Simulation summary

GFN1-xTB (tight binding) predicts that Zr3Se2 (Fmmm) (remark: doubtful: it relaxed to a cell whose proportions differ from the given one's by over 8%) has a mean atomic volume of 24 Å³ per atom.
PET-MAD-S 1.6 (machine-learned potential) predicts that BaTa2S6 (C2/m) has a mean atomic volume of 27 Å³ per atom.
MACE-MPA-0 (machine-learned potential) gives Co4Sb4Te3S (P1) a mean atomic volume of 20 Å³ per atom.
PBEsol predicts that ScIn2N3 (Immm) has a mean atomic volume of 12 Å³ per atom.